DFT results

We ran HSE12s on CaCu [Pm-3m] and found that its volume per atom is 24.2 Å^3/atom. We ran GGA-PBEsol on W3Si4 [I4/mmm] and found that its a-axis length is 3.172 Å, its c-axis lattice parameter is 19.02 Å, its crystal density is 11.52 g cm⁻³ and its average nearest-neighbor distance is 2.573 Å. We ran r²SCAN on Na2PbCdCl6 [R3] (uniaxial ε_[1-100] = +1.5%, ε⊥ = 0) and found that its static dielectric constant is 10.3. When Sr3Bi2O8 [R-3m] is calculated with vdW-DF2, the electron effective mass is 0.22 m₀. When MgCd5S4TeSe [Cm] is calculated with mBEEF, the volume per atom is 27.4 Å^3/atom. We ran GGA-PBEsol on Sc2AsO2 [I4/mmm] and found that its volume per atom is 14.8 Å^3/atom. We ran r²SCAN on Zr2SiGeO8 [I-4m2] (ε_biax = +1% in the (110) plane) and found that its volume per atom is 11.5 Å^3/atom. We ran SCAN+rVV10 on Ba2ScAlO5 [Imma] and found that its calculated E_gap is 3.61 eV.